Computed values

Compound & System & Functional & Remark & Result \\
\hline
second transition state in the aqueous cleavage of the Si-O bond of Si(OH)3-OSO2OH (a cluster model of SiO2 in sulfuric acid) by acid hydrolysis with H3O⁺ & 3 further explicit waters, etchant at 1 mol/L, associative path; at this point: Si-O breaks and H transfer & B3LYP-D4/C-PCM & - & Si–O distance to the leaving group 1.943 angstrom; magnitude of the imaginary frequency ν‡ 324 cm-1 \\
electron-attachment-induced cleavage of vapor-phase SiH2Br into neutral SiHBr and the atomic hydrogen anion & - & r²SCAN-D4//ωB97X-D3(BJ) & not checked against measurements & thermodynamic energy threshold E_thr at 0 K 2.05 eV \\
OH-terminated amorphous SiO2 (4.1 OH nm⁻²) & tetrakis(dimethylamido)hafnium adsorbed on a full inhibitor layer of pivalic acid (bound by tBuCOOH + OH* → C5H9O2* + H2O; 2.8 per nm²), lateral cell area: 1.45 nm² & transition-state theory on ωB97M-V//r²SCAN+rVV10 & not checked against measurements; one patch of a glass that a learned potential made; the slab has a lower form; with estimated vibrations & base-10 logarithm of the rate constant for desorption of the intact molecule in s⁻¹ at 150 °C 10.4; base-10 logarithm of the rate constant for desorption of the intact molecule in s⁻¹ at 250 °C 12.1 \\
hydrolysis of the Si-Si bond in Si(SiH3)2(OH)-SiH3 (a cluster model of silicon) in aqueous solution & 6 additional explicit water molecules, pure water, associative mechanism & PBE0-D3(BJ)/SMD//B3LYP-D4 & this method missed its lab check; the change with temperature is unreliable & lg(k/s⁻¹) per bond from Eyring theory in pure H2O at 80 °C -1.8; lg(k/s⁻¹) per bond from Eyring theory in pure H2O at 160 °C -1.0 \\